Within r²SCAN+rVV10, RbNaRu3As3 (space group P4mm) is found to have a theoretical density of 6.25 g/cc, an E$_{compound}$ − E$_{competing}$ phases of 33 meV atom⁻¹, a cohesion energy of 4.34 eV atom⁻¹ and a N(E$_{F}$) of 0.35 per eV per atom.
Within r2SCAN, ScNiRu (space group Imma, No. 74) is found to have a theoretical density of 7.66 g/cc, an E$_{compound}$ − E$_{competing}$ phases of 0 meV atom⁻¹, a cohesion energy of 5.44 eV atom⁻¹ and a N(E$_{F}$) of 0.81 per eV per atom.
Within r2SCAN, YPdH (space group Cmcm, No. 63) (spin-paired calculation) is found to have a theoretical density of 7.11 g/cc, a cohesion energy of 4.28 eV atom⁻¹ and a N(E$_{F}$) of 0.30 per eV per atom.
Within r2SCAN, Ba$_{2}$YAsO$_{6}$ (space group Fm$\bar{3}$m, No. 225) is found to have a theoretical density of 6.45 g/cc and a cohesion energy of 5.65 eV atom⁻¹.
Within r2SCAN, Li$_{7}$Al$_{3}$O$_{8}$ (space group P$\bar{1}$, No. 2) is found to have a theoretical density of 2.53 g/cc, an E$_{compound}$ − E$_{competing}$ phases of 41 meV atom⁻¹ and a cohesion energy of 5.08 eV atom⁻¹.
Ru2VSi (space group Fm-3m) was studied in r2SCAN, where its theoretical density equals 9.10 g/cc, its E$_{compound}$ − E$_{competing}$ phases equals -76 meV atom⁻¹, its cohesion energy equals 6.13 eV atom⁻¹ and its N(E$_{F}$) equals 0.51 per eV per atom.
Within r2SCAN, NaYO$_{2}$ (space group R$\bar{3}$m, No. 166) is found to have a theoretical density of 4.34 g/cc, an E$_{compound}$ − E$_{competing}$ phases of 10 meV atom⁻¹ and a cohesion energy of 5.76 eV atom⁻¹.
Within r²SCAN+rVV10, LaAgTe2 (space group P-421m) is found to have a theoretical density of 6.28 g/cc, an E$_{compound}$ − E$_{competing}$ phases of 82 meV atom⁻¹ and a cohesion energy of 4.23 eV atom⁻¹.
V2Au6AlC (space group P2/m) was studied in r2SCAN, where its theoretical density equals 14.38 g/cc, its E$_{compound}$ − E$_{competing}$ phases equals 35 meV atom⁻¹, its cohesion energy equals 4.37 eV atom⁻¹ and its N(E$_{F}$) equals 0.45 per eV per atom.
Within PBE, RbPa$_{2}$As$_{3}$ (space group P$\bar{3}$m1, No. 164) is found to have a theoretical density of 7.38 g/cc, an E$_{compound}$ − E$_{competing}$ phases of 9 meV atom⁻¹, a cohesion energy of 4.79 eV atom⁻¹ and a N(E$_{F}$) of 1.09 per eV per atom.
Al23O27N5 (space group R3m) was studied in r2SCAN, where its theoretical density equals 3.70 g/cc, its E$_{compound}$ − E$_{competing}$ phases equals 54 meV atom⁻¹ and its cohesion energy equals 6.28 eV atom⁻¹. Experimentally, Al23O27N5 (γ-AlON, spinel, Fd-3m) has a density of 3.7 g/cm³ (ceramic).
NdNiGe3 (space group I4mm) was studied in r2SCAN, where its theoretical density equals 7.61 g/cc, its E$_{compound}$ − E$_{competing}$ phases equals 63 meV atom⁻¹ and its N(E$_{F}$) equals 0.21 per eV per atom.